Computed values

the reaction HI* → H* + I* on Si-terminated tetragonal MoSi2(112) precovered with 14.5 O per nm² (1.24 nm² cell) was studied in harmonic transition-state theory on optB88-vdW//rev-vdW-DF2 (remark: the same calculation in rev-vdW-DF2 missed its lab check on clean surfaces' barriers; the layer has a lower arrangement that the search missed; the surface itself rearranges; may include a further rebuilding of the surface; any barrier to entering the layer is left out), where its log10 of the reactive sticking probability at 300 °C, assuming no blocking by the layer equals 0.0. Within DFT-r2SCAN, Pd3Bi2S2 [I213] is found to have an a of 8.390 Å. Experiment gives Pd3Bi2S2 (I213) a = 8.31 Å (vymazalováite, cubic). Oxygen on a lattice site in c-Si (most stable configuration of each charge state) was studied in DD-r²SCAN, where its relaxation volume ΔV_rel of the 0 charge state equals -14.2 Å^3, its min. slope of formation energy vs. (001) biaxial tensile strain across orientational variants of the defect, charge 0 equals 3 meV/%, its largest (most positive or least negative) strain derivative of the formation energy among defect orientations, (001) biaxial tension, q = 0 equals 327 meV/%, its strain sensitivity of the defect formation energy under [110] uniaxial tensile stress, signed minimum over orientations (q = 0) equals 2 meV/% and its highest slope of formation energy vs. tensile strain among defect orientations, uniaxial stress along [110], charge 0 equals 155 meV/%. Within DFT-PBEsol, perovskite BaTiO3 ((110) film clamped to the lattice of SrRuO3, space group Amm2, pseudocubic axes a ≤ b) (remark: the same calculation in r2SCAN+rVV10 missed its lab check; the cell is polar, so this may be a frozen ferroelectric's response; r2SCAN+rVV10 missed a lab check of how strain shifts anatase's soft mode) is found to have a frequency of the soft mode polarized along a of 192 cm^-1, an ω_soft (E ∥ b) of 192 cm^-1, a wavenumber of the soft transverse optical phonon polarised along c of 127 cm^-1, a ratio of the soft-mode dielectric strength to the ionic permittivity along a of 0.14, a soft-mode fraction of the ionic dielectric constant along b of 0.14 and a fraction of the c-axis ionic permittivity due to the soft mode of 0.98. Within rev-vdW-DF2, C₂H₆/β-Mo₂N(001) (mixed Mo/N termination) (remark: this method missed its lab check) is found to have an E_ads (negative if bound) of -0.33 eV and a formation energy relative to CH₄(g) and H₂(g) of 0.38 eV. A Zn atom (bonded to 3 O; 3.98 Å from the defect) at interstitial H (charge -1; as a hydroxyl; nearest metals Zn at 2.4 Å, Ga at 2.5 Å, Zn at 2.6 Å, Ga at 2.7 Å and Zn at 2.7 Å) in amorphous indium gallium zinc oxide with an atomic ratio of In:Ga:Zn = 1:2:1 was studied in HSE06 on r²SCAN geometries (remark: such values missed their lab check; a learned potential made the glass; it may ionize in a larger cell; metals trap two of the electrons, and in HSE06 such forms are almost never as stable as charge +1), where its ⁶⁷Zn NMR quadrupolar coupling parameter C_Q equals 51.2 MHz. Within transition-state theory on CCSD(T)//PBE0-D3(BJ), the gas-phase reaction ZrCl3(NEt2) → ZrHCl3 + EtN=CHMe (remark: not checked against measurements; the saddle lies below the separated products) is found to have a lg(k∞/s⁻¹) at T = 200 °C of -6.3, a lg(k∞/s⁻¹) at T = 300 °C of -2.8 and a lg(k∞/s⁻¹) at T = 400 °C of -0.4. Within DFT-r2SCAN, 3C-SiC (F-43m) with Al on 0.926% of the C sites (4.5×10²⁰ cm⁻³) (periodic array of neutral dopants, at the undoped r2SCAN lattice, no spin-orbit coupling) (remark: not checked against measurements) is found to have a shift of the valence band maximum on doping, referenced to the host atomic cores of -0.068 eV, a spectral weight P_Km(k) of the valence band edge state of 87 %, a VBM weight on Al of 0.4 %, an exchange splitting of the valence band maximum (minority minus majority spin) of 0.007 eV, a ΔE_C on doping (host-core aligned) of 0.010 eV and a remaining spectral weight at the bottom of the conduction band of 98 %. Within r²SCAN ΔSCF on r²SCAN+rVV10 geometries, an O atom (in ClMoO2; bonded to Mo; accepting an H bond from O; one of 2 alike) of the adsorbed product of the step O-H* + MoO2Cl2 → O-MoO2Cl* + HCl on 4H-SiC(0001) with each outermost Si capped by one OH (at a coverage of 1.02/nm²) (remark: not checked against measurements; an idealized termination; the product may have lower forms) is found to have an initial-state component of the O 1s binding energy shift with respect to O bound to Mo in gaseous MoO₂Cl₂ of -1.55 eV. Within BEEF-vdW on rev-vdW-DF2 geometries, an ordered monolayer of the thiol C8H18S (R-SH → RS* + ½ H2, R = octyl) on bare Cu(111) (3.64 molecules per nm², 1 per cell) (remark: this kind of calculation missed its lab check; without the metal adatoms that real thiolates bind; such changes were mostly too negative) is found to have a coating-induced work function change of -0.88 eV. α-cristobalite SiO₂(101) with 4.9 Si-CH₃ per nm² and adsorbed Si₂H₆ (associative (non-dissociative) adsorption at 0.61 nm⁻²) was studied in r²SCAN+rVV10 (remark: not checked against measurements), where its adsorption energy E_ads (negative = exothermic) equals -0.26 eV. An O atom (bonded to 1 Ti at 1.95 Å and 2 Hf at 2.12 to 2.21 Å; 3.1 Å from the defect's centre; 2.1 Å into the monoclinic HfO2(010) from the electrode's outer plane) at C on N's site (in the electrode's outer plane) in a stack of TiN(001)/m-HfO₂(010)/TiN(001) stack with 3.7 extra O atoms per nm² was studied in r²SCAN ΔSCF (remark: atoms' shifts narrowly missed their lab check; one small model of the interface; the shift's zero is unsure by a few tenths of an eV), where its BE(O 1s) − mean BE(O 1s in defect-free monoclinic HfO₂(010), 3–5.5 Å from the metal) equals -0.57 eV. Within LAK + Boltzmann transport, hexagonal close-packed Ru(0001) coated with a thin melt-quenched SiC film (43×10¹⁸ atoms/m² layer, arithmetic mean of 2 samples, lateral supercell area 101 Å²) (remark: the same calculation in r2SCAN missed its lab check; a learned potential made the layer) is found to have a fraction of drift momentum lost in surface scattering, 1 - p (0 if specular) of 0.611 and a thickness-normalized surface resistivity contribution, Δρ·t per surface, thick film of 4.38 μΩ cm nm. An N atom (in C2H6N; bonded to 2 C, and to Si of the surface) of reacted Sn(NMe2)4 (split into C6H18N3Sn (on Co and Si) and C2H6N (on Si)) on bare CoSi2(111), ending in a Si-Co-Si trilayer (coverage 0.91 per nm²) was studied in PBEsol ΔSCF on r²SCAN+rVV10 geometries (remark: not checked against measurements; other products may be lower), where its ΔBE(N 1s) relative to N bound to 2 C and Sn in TDMASn vapor after adding the pre-adsorption work function φ equals -0.22 eV. Cl(ads) on HfN(100), Hf/N-terminated was studied in rev-vdW-DF2 (remark: this method missed its lab check on binding energies; the program warned about an electronic state), where its harmonic-oscillator adsorption free energy at 10 Pa, 200 °C equals -3.79 eV, its harmonic-oscillator adsorption free energy at 10 Pa, 300 °C equals -3.59 eV and its harmonic-oscillator adsorption free energy at 10 Pa, 400 °C equals -3.40 eV. Within ωB97M-V//r²SCAN+rVV10, bis(ethylcyclopentadienyl)ruthenium adsorbed on a full inhibitor layer of ethanol (bound by EtOH + OH* → C2H5O* + H2O; 5.9 per nm²), less one molecule per cell, on a-HfO₂ with a surface OH coverage of 6.7 per nm² (lateral cell area: 1.19 nm²) (remark: not checked against measurements; one patch of a glass that a learned potential made) is found to have a molecular E_ads, negative for exothermic adsorption of -1.04 eV. ZnO:Ca (33.3 cat%), layered hexagonal structure with the layers fixed flat (0 GPa, Zn₃₂Ca₁₆O₄₈ quasirandom supercell, single configuration) was studied in DFT-r2SCAN (remark: not checked against measurements), where its lattice constant a equals 3.591 Å and its lattice parameter c equals 4.613 Å. Within r²SCAN + T-matrix and Boltzmann transport, zirconium on a lattice site in diamond-cubic Ge [Fd-3m] (charge q = 0, with off-site relaxation of Zr, n_def = 1×10²⁰ cm⁻³) (remark: this method missed its lab check) is found to have an average defect scattering rate of 0.5 THz phonons from the force-constant difference alone of 0.14 ns⁻¹, an average defect scattering rate of 1 THz phonons from the force-constant difference alone of 3.0 ns⁻¹, an average defect scattering rate of 1.5 THz phonons from the force-constant difference alone of 38 ns⁻¹, an average defect scattering rate of 2 THz phonons from the force-constant difference alone of 120 ns⁻¹, an average defect scattering rate of 3 THz phonons from the force-constant difference alone of 68 ns⁻¹ and an average defect scattering rate of 4 THz phonons from the force-constant difference alone of 43 ns⁻¹. A C atom (bonded to 2 O and C, and to N of the surface) of intact adsorbed acetic acid on pristine β-Si₃N₄(0001) (at a coverage of 0.67/nm²) was studied in HSE06 ΔSCF on r²SCAN+rVV10 geometries (remark: its lab check passed, but had no case like this; the surface is metastable, as it has a lower form; at best metastable, as a reacted form is lower), where its C 1s XPS peak position on a binding-energy scale zeroed at the adsorbate-free surface's vacuum level and calibrated with one measured line equals 294.73 eV. Within r²SCAN-D4//ωB97X-D3(BJ), the gas-phase ion-pair formation e⁻ + V(O)Me3 → VMe3⁺ (rearranged) + O⁻ + e⁻ (remark: not checked against measurements) is found to have a thermodynamic threshold (T = 0 K) of 12.37 eV. Within DFT-r2SCAN, interstitial hydrogen in amorphous indium zinc oxide (In:Zn = 1:2) (structure 4, 156 atoms per cell, E_F = E_C, μ = ½E(H₂)) (remark: a learned potential made the glass; not checked against measurements; the trap may ionise in a larger cell; includes a lasting rearrangement of the glass) is found to have a formation energy at the energetically preferred site for a hydroxyl beside a pair of trapped electrons, net charge -1 of 0.54 eV. A freestanding (11-20) thin film (t = 1.75 nm) of WC [P-6m2] (12 ML, T = 300 K, I ∥ [1-100]) was studied in PBEsol on rescaled r²SCAN geometries (remark: not checked against measurements; functionals differ widely on its moments), where its conductance per unit width in the ballistic limit (Fermi energy shifted by -0.2 eV) equals 6.71 G₀/nm, its conductance per unit width in the ballistic limit (Fermi energy shifted by -0.1 eV) equals 6.52 G₀/nm, its conductance per unit width in the ballistic limit (Fermi energy shifted by +0.1 eV) equals 7.12 G₀/nm and its conductance per unit width in the ballistic limit (Fermi energy shifted by +0.2 eV) equals 6.69 G₀/nm. Ca-substituted polar orthorhombic Hf₀.₅Zr₀.₅O₂ with Ca on 3.12% of cation sites and 1.56% of the O sites vacant to compensate it ((001) film, +1% biaxial strain, one Zr₁₆Hf₁₅CaO₆₃ SQS) was studied in r²SCAN+rVV10 (remark: not checked against measurements), where its ⟨ε^S⟩, static relative permittivity equals 24.0, its ε_⊥ (static, normal to the film plane, fixed strain) equals 25.5, its average high-frequency dielectric constant ε_∞ equals 4.83, its clamped static relative permittivity along a (long axis) equals 20.7, its ε_22^S (static) equals 25.9 and its ε_33^S (static, polar axis c) equals 25.5. Within RPBE//r²SCAN+rVV10, the reaction N-AlMe(OiPr)* + N → N-Al(OiPr)(CH2)* + NH (hydrogen abstraction by a radical; following N-H* + AlMe2(OiPr) → N-AlMe(OiPr)* + CH4; the grafted Al is bonded to one N and one NH2 of the surface) on AlN (10-10) facet with one Al–NH₂ bond per top Al and one N–H bond per top N (periodic cell with a 0.93 nm² cross section) (remark: not checked against measurements) is found to have an activation energy from the adsorbed state of 0.62 eV, a ΔE‡ relative to separated reactants of 0.66 eV, a reverse activation barrier E_a,r with respect to the adsorbed products of 0.12 eV and an effective activation barrier E_eff (maximum height of any state above any preceding state, desorption included) of 0.66 eV.